Calculated properties

Calculations on Na2 Nb1 O4 Tl1 [#121] (ε_biax = -1% in the (001) plane) with r2SCAN yield a strain along the (001) plane normal of 1.815 %.